First-principles data

| Compound | Space group | System | Functional | Remark | Formation enthalpy [eV] |
|---|---|---|---|---|---|
| Ni2SbSn | P-6m2 | neutral V_Sn, vs. pure elements, 32 atoms/cell | HSE06 hybrid DFT | doubtful: it includes the strain energy of another functional's geometry | 2.8 |